DFT results

Crystal; Symmetry; Functional; Result; experiment
Hg₆S₂SeTe₃; P3m1; SevenNet-l3i5 (machine-learned potential); "elastic modulus C44 8.35 GPa; polycrystalline Poisson's ratio ν (Hill average) 0.383; polycrystalline longitudinal sound velocity 2.568 km s⁻¹; polycrystalline shear wave velocity 1.120 km s⁻¹; θD from elastic constants 117.8 K"; -
rutile stannic oxide; -; SevenNet-0 (machine-learned potential); "Voigt–Reuss–Hill shear modulus 77.36 GPa; polycrystalline Young's modulus (Hill) 201.2 GPa; structural energy difference relative to the Pbca form -50.50 meV/atom; polycrystalline Poisson's ratio ν (Hill average) 0.300; polycrystalline longitudinal sound velocity 6.397 km s⁻¹; polycrystalline shear wave velocity 3.418 km s⁻¹"; shear modulus = 101.8 GPa (cassiterite (rutile structure), 298 K, isotropic average), Young's modulus = 236 GPa (298 K), Poisson's ratio = 0.294 (rutile, 298 K, Hill average from single-crystal constants, ultrasonic pulse), longitudinal speed of sound = 6.91 km/s (rutile, polycrystal), transverse speed of sound = 3.84 km/s (rutile)